transition-state theory on rev-vdW-DF2//r2SCAN+rVV10 (no better than guessing on published processes) predicts that the initial uptake of tetrakis(dimethylamido)molybdenum with no inhibitor on H/Si(100)-(2×1) (1 H per dimer atom) vs a-SiO2 (OH density 4.1 nm⁻²) (precursor pressure of 10 Pa) (remark: this method missed its lab check on sticking probabilities; first steps on ideal surfaces, not a film's selectivity; one patch of a glass that a learned potential made; the slab has a lower form; this approach missed its lab check on selectivity; uptake on H-terminated Si may be too high; uptake on SiO2 may be too high) has a base-10 logarithm of the ratio of uptake rates on H-passivated Si versus SiO2 at 150 °C of -6.1, a base-10 logarithm of the ratio of uptake rates on H-passivated Si versus SiO2 at 250 °C of -5.9 and a base-10 logarithm of the ratio of uptake rates on H-passivated Si versus SiO2 at 350 °C of -5.7.